Simulation summary

monoclinic GaAl3N4 [Pm, no. 6], substitutional Cd on the Al site (site 1 of 3), on 1 of 12 sublattice sites; r2SCAN+D4; total spin moment m_s of the cell 1 μ_B; largest local spin magnetic moment μ_spin 0.402 μ_B
wurtzite CdS [P6_3mc, no. 186], neutral Cd monovacancy, 36 atoms per supercell; optB88-vdW (remark: doubtful: the moment doesn't fit the electron count, so bands are partly filled on this k-mesh); total spin moment m_s of the cell 1.237 μ_B; largest local spin magnetic moment μ_spin 0.215 μ_B
YSi2TaO8 [I-4m2], neutral H interstitial, 36-atom cell; WC; total spin moment m_s of the cell 1 μ_B; largest local spin magnetic moment μ_spin 0.311 μ_B
rhombohedral ZnIn2GeO6 [R-3, no. 148], neutral In antisite on the Ge site, 40 atoms per supercell; PW91 (remark: doubtful); total spin moment m_s of the cell 0.159 μ_B; largest local spin magnetic moment μ_spin 0.010 μ_B
trigonal WMoS3Se [P3m1, no. 156], substitutional P on the S site (site 3 of 3), 3.7% P-doped; PBE+D3(BJ) (remark: doubtful); total spin moment m_s of the cell 0.498 μ_B; largest local spin magnetic moment μ_spin 0.029 μ_B
ScCu2GaO4 [P-3m1], Cd substituting for Ga, 1 in 4; r²SCAN; total spin moment m_s of the cell 1 μ_B; largest local spin magnetic moment μ_spin 0.116 μ_B
Ge3Si3N8 [Pm], Al substituting for Ge (site 3 of 3), 16.7% Al; AM05 (remark: doubtful: the moment doesn't fit the electron count, so bands are partly filled on this k-mesh); total spin moment m_s of the cell 0.750 μ_B; largest local spin magnetic moment μ_spin 0.160 μ_B
rhombohedral NaLiTa2O6 [R3, no. 146], neutral Li monovacancy, 40 atoms per supercell; PBEsol; total spin moment m_s of the cell 0.993 μ_B; largest local spin magnetic moment μ_spin 0.072 μ_B